Task: estimate the r²SCAN+D3(BJ) result for BaSrCa2Zn2Te6 in Amm2.
Answer: static dielectric constant 13.3

Task: estimate the DFT-PBEsol result for Cu₂ScAlO₄ in R-3m (1/1 superlattice).
Answer: static dielectric constant 11.4

Q: What does N12 give for MgCd₃Hg₂S₆ in P3m1 (remark: doubtful)?
A: The static dielectric constant is 12.1.

Q: What does DFT-r2SCAN give for gurimite (barium orthovanadate) (at 8 gigapascals)?
A: The static dielectric constant is 14.5.
In the lab, Ba3V2O8 (R-3m) at ambient pressure shows a static permittivity of 11 (ceramic, microwave frequency, sintered at 1600 C).

Q: What does DFT-r2SCAN give for KBa2InBr6 in R3?
A: The static dielectric constant is 8.2.

Q: What does DFT-PBEsol give for MgSiO3 post-perovskite in Cmcm?
A: The static dielectric constant is 14.4.
Experimentally, MgSiO3 (enstatite, Pbca) has a static permittivity of 8.23 (natural mineral).

Q: What does DFT-r2SCAN give for gamma-tellurium(IV) oxide?
A: The static dielectric constant is 15.2.
In the lab, TeO2 (P41212) shows a static permittivity of 23.44 (single crystal).

Q: What does DFT-r2SCAN give for MgCdZnSe₂S in C2?
A: The static dielectric constant is 8.5.

Q: What does DFT-PBEsol give for Sn₂CN₄ in Aea2 (under uniaxial strain of -1.2% in the [001] direction)?
A: The static dielectric constant is 11.0.

Q: What does DFT-r2SCAN give for LiNaGeF₆ in P312?
A: The static dielectric constant is 4.7.

Task: estimate the DFT-PBEsol result for Cs₂TiBr₄Cl₂ in I4/mmm (at the lattice parameters of Rb₂TiBr₄Cl₂).
Answer: static dielectric constant 7.6

Task: estimate the N12 result for copper(I) tetracyanoborate (CuBC₄N₄) in P-43m ((111) biaxial strain, ε_∥ = +2.4%, ε_⊥ = 0).
Answer: static dielectric constant 3.0

Task: estimate the DFT-r2SCAN result for gallium orthoniobate (GaNbO₄) in F-43m.
Answer: static dielectric constant 4.1

Task: estimate the DFT-r2SCAN result for K2BrCl in Cmmm.
Answer: static dielectric constant 3.3

Task: estimate the DFT-r2SCAN result for cotunnite hafnium(IV) oxide ((001) biaxial strain, ε = +1.2%).
Answer: static dielectric constant 29.5
In experiments on unstrained HfO2 (phase not stated), the static permittivity is 25 (bulk value).

Task: estimate the DFT-PBEsol result for Mg₂ZnSe₂Te in I-4m2.
Answer: static dielectric constant 8.7